{"formula": "orthorhombic La₄Ni₃Sn", "sg": "#25", "xc": "r²SCAN", "5s orbital population per Sn atom (occupied states)": 1.3, "occupied Sn 5s band centre relative to E_F [eV]": -7.51, "5p orbital population per Sn atom (occupied states)": 2.9, "occupied Sn 5p band centre relative to E_F [eV]": -2.14}
{"formula": "orthorhombic CaAgSi₂", "sg": "#63", "xc": "r²SCAN", "4d orbital population per Ag atom (occupied states)": 9.8, "occupied Ag 4d band centre relative to E_F [eV]": -5.54, "3p orbital population per Si atom (occupied states)": 3.4, "occupied Si 3p band centre relative to E_F [eV]": -3.38}
{"formula": "Ba2PtAg3", "sg": "Fmmm", "xc": "r²SCAN", "5p orbital population per Ba atom (occupied states)": 6.0, "occupied Ba 5p band centre relative to E_F [eV]": -13.81, "5d orbital population per Pt atom (occupied states)": 9.5, "occupied Pt 5d band centre relative to E_F [eV]": -2.13, "4d orbital population per Ag atom (occupied states)": 9.9, "occupied Ag 4d band centre relative to E_F [eV]": -4.80}
{"formula": "cubic LaAcRh₄", "sg": "#216", "xc": "r²SCAN", "5f orbital population per Ac atom (occupied states)": 0.5, "occupied Ac 5f band centre relative to E_F [eV]": -2.08, "4d orbital population per Rh atom (occupied states)": 8.2, "occupied Rh 4d band centre relative to E_F [eV]": -2.25}